Ge<sub>4</sub>SeS<sub>3</sub> in P-1, #2, As interstitial, an ordered alloy
functional: r²SCAN+rVV10
distance from the As atom to its nearest neighbour, Ge (charge +3): 2.45 Å
distance from the As atom to its nearest neighbour, S (charge -1): 2.18 Å